Calculations on O at the F position (site 2 of 5) in triclinic BaAgF5 (P-1, No. 2) (1/20 substitution) with HSE06 yield a theoretical gap between the highest occupied and lowest unoccupied levels of 2.970 eV, a total spin moment ms of the cell of 1 μB and a maximum atom-resolved spin moment of 0.911 μB.